[binary-encounter-Bethe (BEB) theory on G0W0 levels//ωB97X-D3(BJ)] gaseous AsClBr, name: bromochloroarsenic (remark: not checked against measurements): k_ion (Maxwellian electrons, kBT = 2 eV) = 4.3e-16 m³/s, k_ion (Maxwellian electrons, kBT = 3 eV) = 3.3e-15 m³/s, k_ion (Maxwellian electrons, kBT = 5 eV) = 2e-14 m³/s, k_ion (Maxwellian electrons, kBT = 10 eV) = 9.5e-14 m³/s
[binary-encounter-Bethe (BEB) theory on G0W0 levels//ωB97X-D3(BJ)] gaseous CoCp(C2H4)2, name: (cyclopentadienyl)bis(ethylene)cobalt (remark: not checked against measurements): k_ion (Maxwellian electrons, kBT = 2 eV) = 1.4e-15 m³/s, k_ion (Maxwellian electrons, kBT = 3 eV) = 8.3e-15 m³/s, k_ion (Maxwellian electrons, kBT = 5 eV) = 4.4e-14 m³/s, k_ion (Maxwellian electrons, kBT = 10 eV) = 2.1e-13 m³/s
[binary-encounter-Bethe (BEB) theory on G0W0 levels//ωB97X-D3(BJ)] gaseous SnClI3, name: chlorotriiodotin (remark: not checked against measurements): k_ion (Maxwellian electrons, kBT = 2 eV) = 9.8e-16 m³/s, k_ion (Maxwellian electrons, kBT = 3 eV) = 7.6e-15 m³/s, k_ion (Maxwellian electrons, kBT = 5 eV) = 4.5e-14 m³/s, k_ion (Maxwellian electrons, kBT = 10 eV) = 2e-13 m³/s
[binary-encounter-Bethe (BEB) theory on G0W0 levels//ωB97X-D3(BJ)] gaseous MgFCl, name: chlorofluoromagnesium (remark: not checked against measurements): k_ion (Maxwellian electrons, kBT = 2 eV) = 1.1e-16 m³/s, k_ion (Maxwellian electrons, kBT = 3 eV) = 1.2e-15 m³/s, k_ion (Maxwellian electrons, kBT = 5 eV) = 8.7e-15 m³/s, k_ion (Maxwellian electrons, kBT = 10 eV) = 4.8e-14 m³/s